DFT results

orthorhombic Sn2Si9Ge (Fmm2) was studied in vdW-DF2 (remark: doubtful: it includes the strain energy of another functional's geometry), where its mixing energy relative to SnSi3 and Si3Ge in the Fmm2 structure equals 5.379 meV/atom.